a-InGaZnO₄ (cooling rate 270 K/ps), Zn atom (neighbours O at 1.90, 2.00 and 2.04 Å; H at 1.66 Å; nearest metal Ga at 2.80 Å; 1.66 Å from the defect) at an O vacancy holding one H (charge -1; as H on metal; the missing O was bonded to 1 In and 3 Zn; nearest metals In at 1.6 Å, In at 1.8 Å, Zn at 2.0 Å, Zn at 3.6 Å and In at 3.9 Å) | r2SCAN ΔSCF (remark: not checked against measurements; a learned potential made the glass; metals trap two of the electrons, and in HSE06 such forms are almost never as stable as charge +1; includes a lasting rearrangement of the glass; without the cell's charged background, about 0.2 eV higher per unit of positive charge) | Zn 2p core-level shift (CLS) from the mean Zn binding energy in the pristine film 0.41 eV